First-principles data

rev-vdW-DF2 gives TiCl3* → TiCl2* + Cl* on Si/Ti-terminated Ti5Si3(0001) (remark: this method missed its lab check; the program warned about an electronic state) an activation barrier from the adsorbed reactant of 0.37 eV.

RPBE//rev-vdW-DF2 predicts that the reaction Ir(hfac)(CO)2* → Ir(hfac)(CO)* + CO* on Ir(111) precovered with 5.6 NH per nm² (1.61 nm² cell, hfac: hexafluoroacetylacetonate) (remark: the layer rearranges into a lower form than its reference; the layer has a lower arrangement that the search missed; the barrier may be too high, as the path starts above the reactants' lowest state; counts from the reactant's rearranged layer; the top may be too high, as its layer is in a higher form than the reactant's; the search may have missed a lower arrangement of the layer) has an activation barrier from the adsorbed reactant of 0.77 eV.

optB88-vdW//rev-vdW-DF2 predicts that the reaction [CH3][N]1[SiH]2[N]([CH3])[C]12[CH3]* → cyclo[C(CH3)(NCH3)N(CH3)SiH]* on Ni/Si-terminated NiSi(010) (axes b < a < c) (remark: the same calculation in rev-vdW-DF2 missed its lab check; a pose with a barely broken bond is lower; it probably has a faster way to split; further bonds break past the saddle; the top lies below the separated reactants or products) has an activation barrier from the adsorbed reactant of 0.35 eV.

rev-vdW-DF2 predicts that SiH3Cl* → SiH2Cl* + H* on F-precovered, Si-terminated Mo3Si(110) (17.7 F/nm²) (1.35 nm² cell) (remark: this method missed its lab check on clean surfaces' barriers; the surface itself rearranges; the layer rearranges into a higher form than its reference, and a lower one may exist) has an activation barrier from the adsorbed reactant of 3.05 eV, a reverse activation barrier from the separately adsorbed products of 1.33 eV and an energy of the transition state relative to the gas-phase reactant of 2.79 eV.

r²SCAN+rVV10//rev-vdW-DF2 predicts that dissociation of adsorbed CH3OH into adsorbed CH3 and OH on Si/Ti-terminated C54-TiSi2(131) (axis setting a < b < c) (remark: the same calculation in rev-vdW-DF2 missed its lab check) has an activation barrier from the adsorbed reactant of 1.30 eV and an energy of the transition state relative to the gas-phase reactant of -0.14 eV.

optB88-vdW//rev-vdW-DF2 predicts that scission of surface-bound SiH3CH3 into surface-bound CH3 and SiH3 on the Co/Si termination of CoSi2(110) (remark: the same calculation in rev-vdW-DF2 missed its lab check; it probably has a faster way to split; only an estimate, as no saddle converged) has an activation barrier from the adsorbed reactant of 0.71 eV and an energy of the transition state relative to the gas-phase reactant of 0.35 eV.

rev-vdW-DF2 predicts that the reaction Mo(N(CH3)2)4* → Mo(N(CH3)2)3* + N(CH3)2* on Si-terminated tetragonal MoSi2(112) precovered with 19.4 Mo per nm² (1.65 nm² cell) (remark: this method missed its lab check on clean surfaces' barriers) has an activation barrier from the adsorbed reactant of 0.27 eV and an energy of the transition state relative to the gas-phase reactant of -4.85 eV.

optB88-vdW//rev-vdW-DF2 gives Al(C2H5)F* → Al(C2H5)* + F* on Al/Ru-terminated RuAl(110) (remark: the same calculation in rev-vdW-DF2 missed its lab check; the top lies below the separated reactants or products) an activation barrier from the adsorbed reactant of 0.44 eV.

optB88-vdW//rev-vdW-DF2 predicts that the reaction TaH(NH3)Cp2* → Ta(NH3)Cp2* + H* on N-terminated ε-TaN(10-11) (remark: the same calculation in rev-vdW-DF2 missed its lab check; an adsorbate's ring lies on the surface, and has nearly left its metal; the barrier may be far too high, as the path may not begin at the reactant's lowest pose) has an activation barrier from the adsorbed reactant of 0.64 eV.

r²SCAN+rVV10//rev-vdW-DF2 gives the reaction MoO2(acac)2* → MoO2(CH3C(O)CC(CH3)O)(acac)* + H* on Mo(110) precovered with 14.3 Al per nm² (1.75 nm² cell, acac: acetylacetonate) (remark: the same calculation in rev-vdW-DF2 missed its lab check on clean surfaces' barriers; the barrier may be too high, as the path starts above the reactants' lowest state) an activation barrier from the adsorbed reactant of 1.22 eV, an energy of the transition state relative to the gas-phase reactant of -4.78 eV and an energy of the transition state less that on the clean surface, both relative to the gas of 1.20 eV.

RPBE//rev-vdW-DF2 gives the reaction SiHCl3* → SiCl3* + H* on Si-terminated tetragonal WSi2(112) precovered with 14.5 F per nm² (1.24 nm² cell) (remark: the surface itself rearranges; the layer rearranges into a lower form than its reference; the layer has a lower arrangement that the search missed; counts from the reactant's rearranged layer; may include a further rebuilding of the surface; the barrier may be too low, as DFT didn't follow the whole path; the reactant is unbound in this method, so this means little) an activation barrier from the adsorbed reactant of 2.07 eV.

optB88-vdW//rev-vdW-DF2 gives CO_ad → Cad + O_ad on Hf/N-terminated HfN(100) (remark: the same calculation in rev-vdW-DF2 missed its lab check; the barrier may be too low, as DFT didn't follow the whole path) an activation barrier from the adsorbed reactant of 0.84 eV and an energy of the transition state relative to the gas-phase reactant of -0.38 eV.

r²SCAN+rVV10//rev-vdW-DF2 predicts that the reaction Rh(MeCp)(chd)* → Rh(cyclo[C(CH2)CHCHCHCH])(chd)* + H* on Rh(211) (chd: 1,3-cyclohexadiene) (remark: the same calculation in rev-vdW-DF2 missed its lab check; an adsorbate's ring lies on the surface, and has nearly left its metal; the slab's lower magnetic state isn't used) has an activation barrier from the adsorbed reactant of 0.43 eV.

rev-vdW-DF2 predicts that the reaction Al(C2H5)* → Al* + C2H5* on Al/Cu-terminated θ-CuAl2(101) (remark: this method missed its lab check) has an activation barrier from the adsorbed reactant of 0.75 eV.

optB88-vdW//rev-vdW-DF2 predicts that the surface reaction Al(CH3)2Cl(ads) → Al(CH3)2(ads) + Cl(ads) on Al/Ir-terminated IrAl(110) initially covered with CH2CHCH2 at 2.9 per nm² (1.02 nm² cell) (remark: the same calculation in rev-vdW-DF2 missed its lab check on clean surfaces' barriers; the layer rearranges into a higher form than its reference, and a lower one may exist) has an activation barrier from the adsorbed reactant of 1.23 eV and an energy of the transition state relative to the gas-phase reactant of -0.50 eV.

RPBE//rev-vdW-DF2 gives the reaction AlH(iPr-amd)* → Al(iPr-amd)* + H* on Co(0001) (iPr-amd: N,N'-diisopropylacetamidinate) an activation barrier from the adsorbed reactant of 0.44 eV.